Simulation summary

Calculations on the (0 0 1) surface plane of AgCu3In intermetallic in P-1, no. 2 (6.1 Å thick film) with r2SCAN yield an electron work function of 4.17 eV.

With MS1, we obtain for a beta-NaFeO2-type magnesium tin nitride(1 0 0) slab (8.9 Å thick film) (remark: doubtful: it includes the strain energy of another functional's geometry) a surface energy per unit area of 1.69 J/m².

With r2SCAN+D3(BJ), we obtain for Bi4Sb2Se9 in P-1 a ΔEf of -0.39 eV/atom.

With HISS, we obtain for a neutral vacancy on the calcium sublattice (VCa) in CaCu4Si3 (calcium copper silicide) in P4/mmm, no. 123 (supercell size: 32 atoms) a density of electronic states g(E) within roughly 0.4 eV on either side of the Fermi level of 0.310 states/eV per atom.

With r2SCAN, we obtain for the (1 0 0) surface plane of Zr3Ta2C5 (zirconium tantalum carbide) in C2/m, no. 12 (18.7 Å thick film) a surface energy per unit area of 4.25 J/m².

Calculations on Sr substituting for Cs in CsCl2 in I4/mmm (1 in 10) with LDA yield a theoretical highest occupied to lowest unoccupied eigenvalue gap of 0.649 eV.

With PBEsol, we obtain for MgCd2Sn2Se5 in R3m a theoretical Eg of 0.00 eV.

With TASK, we obtain for Sb2SSe2 in R-3m, no. 166 a directionally averaged hole effective mass (harmonic mean) of 0.254 m_0.

Calculations on a neutral vacancy on the cadmium sublattice (VCd) (site 1 of 4) in ZnCd2S2Te in P3m1, no. 156 (36 atoms per supercell, pure elements as reference) with MACE-MPA-0+D3(BJ) (machine-learned potential) yield a formation enthalpy of 2.80 eV.

With BEEF-vdW, we obtain for the (100) surface of Sr4PbSe5 in I4/m (9.8 Å film) an electron affinity (EA) of 2.42 eV.

With HSE06, we obtain for the (110) surface of CoPS in P21/c (11.3 Å film) an IP of 5.13 eV.

With MS-B86bl, we obtain for Hf6MnP2 (hafnium manganese phosphide) in P-62m, no. 189 a theoretical Eg of 0.00 eV.